First-principles data

D03 Mn$_{3}$Ga (Fm$\bar{3}$m)
functional: HSE06
remark: not the ground state; doubtful
lowest optical phonon at the zone centre (negative if imaginary): 149.4 cm⁻¹

rhombohedral SrAs$_{2}$Sc$_{2}$O$_{7}$ (R32)
functional: r2SCAN
lowest optical phonon at the zone centre (negative if imaginary): 43.49 cm⁻¹
mean electronic relative permittivity: 3.108
long-wavelength refractive index (mean over directions): 1.763
birefringence (extraordinary less ordinary index): -0.083

Y5SbP4 (Immm), +6.75% shear strain between [010] and [001]
functional: PBEsol
lowest optical phonon at the zone centre (negative if imaginary): 70.54 cm⁻¹

cubic MgZn$_{3}$O$_{4}$ (P$\bar{4}$3m), at p = 8 GPa
functional: PBEsol
lowest optical phonon at the zone centre (negative if imaginary): 116.5 cm⁻¹
mean lattice thermal conductivity at 300 K: 29.10 W/(m K)
mean lattice thermal conductivity at 300 K with a single isotope of each element: 32.11 W/(m K)

tetragonal BaAgPO$_{4}$ (I$\bar{4}$)
functional: r2SCAN+D3(BJ)
lowest optical phonon at the zone centre (negative if imaginary): -56.11 cm⁻¹
mean electronic relative permittivity: 2.743
long-wavelength refractive index (mean over directions): 1.656
birefringence (extraordinary less ordinary index): -0.031

ScAu5 (F-43m), on the lattice of YAu5
functional: PBEsol
lowest optical phonon at the zone centre (negative if imaginary): -36.20 cm⁻¹

trigonal In$_{2}$AlNSb$_{2}$ (P3m1)
functional: HSE12s
lowest optical phonon at the zone centre (negative if imaginary): 32.28 cm⁻¹

barium lanthanum ruthenium oxide Ba₂LaRuO₆ (P1̄), -0.5% equibiaxial strain in (100)
functional: MACE-MPA-0+D3(BJ) (machine-learned potential)
remark: not the ground state
lowest optical phonon at the zone centre (negative if imaginary): 47.86 cm⁻¹

trigonal NaLiBe$_{2}$P$_{2}$ (P$\bar{3}$m1)
functional: MACE-MPA-0 (machine-learned potential)
lowest optical phonon at the zone centre (negative if imaginary): 114.0 cm⁻¹

trigonal NbSTe (P3m1), at the lattice parameters of VSTe
functional: rVV10
lowest optical phonon at the zone centre (negative if imaginary): 26.10 cm⁻¹

tetragonal Mo$_{2}$IrNi (P4/mmm)
functional: PBEsol
lowest optical phonon at the zone centre (negative if imaginary): 146.9 cm⁻¹
resistivity from phonons at 300 K (in the basal plane): 11.60 μΩ cm
resistivity from phonons at 300 K (along c): 17.74 μΩ cm
electron-phonon coupling constant λ: 0.443
electrons' mean free path at 300 K: 8.279 nm

Be2SnGeP4 (I-4), -0.5% biaxial strain in the (001) plane
functional: HSE06
lowest optical phonon at the zone centre (negative if imaginary): 122.3 cm⁻¹

LaY3Fe4C4 (I4mm)
functional: r2SCAN
lowest optical phonon at the zone centre (negative if imaginary): 84.84 cm⁻¹

trigonal GeSi$_{3}$ (P3m1), at p = 4 GPa
functional: PBEsol
lowest optical phonon at the zone centre (negative if imaginary): 71.82 cm⁻¹
lattice thermal conductivity across the c axis at 300 K: 69.38 W/(m K)
observed: Si0.75Ge0.25 (alloy, amorphous): thermal conductivity 0.76 W/(m K) (film, differential 3-omega)

hexagonal Ca$_{3}$ZnAl$_{3}$Cd$_{2}$ (P$\bar{6}$2m)
functional: PBEsol
lowest optical phonon at the zone centre (negative if imaginary): 76.30 cm⁻¹
resistivity from phonons at 300 K (in the basal plane): 20.85 μΩ cm
resistivity from phonons at 300 K (along c): 16.54 μΩ cm
electron-phonon coupling constant λ: 0.299
electrons' mean free path at 300 K: 9.277 nm

tetragonal Mg$_{2}$SeTe (P4/mmm)
functional: vdW-DF2
lowest optical phonon at the zone centre (negative if imaginary): -67.19 cm⁻¹